Calculated properties

[PBE] Li₅CdAg₆Sn₄ [Fmm2, orthorhombic]: mean distance from Cd to its 12 nearest neighbours = 3.032 Å